First-principles data

r2SCAN meta-GGA gives Al4Pt3RhY2 (P-4m2, tetragonal) a ħω_p of 4.28 eV, a root-mean-square Fermi velocity of 4.32 ×10⁵ m/s, a ρ·λ of 13.5 ×10⁻¹⁶ Ω m², a minimum plasma frequency of 3.48 eV, a highest plasma frequency ωp in any direction of 4.62 eV and a resistivity–mean free path product along the best axis of 11.3 ×10⁻¹⁶ Ω m².
r2SCAN meta-GGA predicts that BiAuPd4Mg2 (R-3m, rhombohedral) has a 6p-projected electron count per Bi site in the occupied bands of 3.6 and a centre of gravity of the occupied Bi 6p states with respect to the Fermi energy of -3.91 eV.
r2SCAN meta-GGA gives AlAg2La8 (C2/m, monoclinic) a 5d-projected electron count per La site in the occupied bands of 2.3, a centre of gravity of the occupied La 5d states with respect to the Fermi energy of -1.04 eV, a 4f-projected electron count per La site in the occupied bands of 0.1, a centre of gravity of the occupied La 4f states with respect to the Fermi energy of -0.73 eV, a 4d-projected electron count per Ag site in the occupied bands of 9.7 and a centre of gravity of the occupied Ag 4d states with respect to the Fermi energy of -4.98 eV.
HSE06 hybrid DFT predicts that MgMn2(PO4)2F2 (P1) has a calculated VBM–CBM gap of 3.2 eV.
r2SCAN meta-GGA predicts that CuPtFe (P21/m, monoclinic) has a d ln M/d ln V of 0.47 and a K of 185 GPa.
r2SCAN meta-GGA gives Ga2AgPd2 (P4/mbm, tetragonal) a zz component of the Ga electric-field-gradient tensor in its principal axis system of -3.87 ×10²¹ V/m², a Ga quadrupolar asymmetry parameter ηQ of 0.17, a size of the Ga NMR quadrupolar coupling CQ of 16.0 MHz and a maximum gallium nuclear quadrupole resonance (NQR) frequency of 8.04 MHz.
r2SCAN+U predicts that Li5Cr3(PO4)4 (P1) has a saturation magnetization of 0.12 T.
r2SCAN+rVV10 gives Be2AgCsCl6 (C2/c, monoclinic) a zz component of the Cs electric-field-gradient tensor in its principal axis system of 4.77 ×10²¹ V/m², a Cs quadrupolar asymmetry parameter ηQ of 0.23, a size of the Cs NMR quadrupolar coupling CQ of 0.396 MHz, a maximum cesium nuclear quadrupole resonance (NQR) frequency of 0.084 MHz, a zz component of the Ag electric-field-gradient tensor in its principal axis system of -3.56 ×10²¹ V/m² and an Ag quadrupolar asymmetry parameter ηQ of 0.54.
r2SCAN meta-GGA predicts that Ga4PdSc (Cmcm, orthorhombic) has a worst-axis ρ0λ of 30.8 ×10⁻¹⁶ Ω m².
r2SCAN+rVV10 shifted to the HSE06 gap gives C2H8ClN5O (P-1, triclinic) an absorption threshold for vertical transitions at α = 1 μm⁻¹ of 5.85 eV, a calculated blueshift of the absorption onset from the bandgap of 0.10 eV, an absorption threshold for vertical transitions at α = 10 μm⁻¹ of 5.86 eV, a direct contribution to the absorption coefficient at 589 nm of 0.00 per μm and an ideal solar cell efficiency for a 0.5 μm thick absorber with direct absorption only of 0.0 %.
r2SCAN+rVV10 gives ScOI (C2/m, monoclinic) an average electron effective mass of 1.90 m0.
r2SCAN + spin-orbit coupling predicts that In2TlK3Br6 (C2/m, monoclinic) has a magnitude of the valence-band spin splitting of 0.00 meV, a coefficient α of the SOC-induced valence-band spin splitting of 0.00 eV Å, a spin splitting ΔCB of 0.00 meV and a spin-splitting coefficient α for conduction electrons of 0.00 eV Å.
r2SCAN meta-GGA gives AlGa2Y2 (C2/m, monoclinic) an E_f of -0.7 eV per atom.
r2SCAN+rVV10 gives ZrEr3K3Se8 (R-3m, rhombohedral) an energy spacing of the two uppermost valence bands of 0.00 eV.
r2SCAN meta-GGA gives Y5Ga6 (Cmmm) a worst-axis ρ0λ of 58.2 ×10⁻¹⁶ Ω m² and a transport spin polarization of 13 %.
r2SCAN+rVV10 predicts that NaCeTe2 (R-3m) has an average electron effective mass of 16.00 m0.
r2SCAN meta-GGA predicts that CoBaP (Cmce, orthorhombic) has a mean atoms-in-molecules (AIM) basin volume for Ba of 26.9 Å3, a mean atoms-in-molecules (AIM) basin volume for Co of 16.2 Å3 and a mean atoms-in-molecules (AIM) basin volume for P of 24.4 Å3.
r2SCAN+rVV10 gives Ag2SbBr6 (Pnnm, orthorhombic) a mean Bader charge on silver atoms of 0.58 e, a mean Bader charge on antimony atoms of 1.48 e and a mean Bader charge on bromine atoms of -0.44 e.
HSE06 hybrid DFT predicts that NbRhSr4O8 (Cmmm, orthorhombic) has a calculated smallest valence-to-conduction band separation at the same k-point of 3.30 eV and a calculated band gap including spin-orbit coupling of 3.25 eV.
r2SCAN meta-GGA gives Co4TiMg (F-43m, cubic) a mean atoms-in-molecules (AIM) basin volume for Mg of 5.3 Å3, a mean atoms-in-molecules (AIM) basin volume for Ti of 11.1 Å3 and a mean atoms-in-molecules (AIM) basin volume for Co of 15.0 Å3.
r2SCAN meta-GGA gives Ag5AsS5 (C2/m, monoclinic) a zz component of the As electric-field-gradient tensor in its principal axis system of 2.52 ×10²¹ V/m², an As quadrupolar asymmetry parameter ηQ of 0.41, a size of the As NMR quadrupolar coupling CQ of 18.9 MHz and a maximum arsenic nuclear quadrupole resonance (NQR) frequency of 9.72 MHz.
HSE06 hybrid DFT gives BaAuF4 (I4/mcm) a magnitude of the largest Au magnetic moment within atomic spheres of 0.61 μ_B.
r2SCAN meta-GGA predicts that ordered Ba0.5Sr1.5Ag (C2/m, monoclinic) (remark: metallic, and in good metals electrons carry most of the heat) has a Pugh's ratio B/G of 1.89, a longitudinal sound velocity vL of 2.71 km/s, a transverse wave speed cT of 1.51 km/s, a mean sound speed of 1.68 km/s, a Debye temperature TD of 143 K and a theoretical minimum κL of 0.26 W/mK.
r2SCAN+U predicts that V4O5F7 (P1, triclinic) has a net spin moment of 0.2 μB per atom.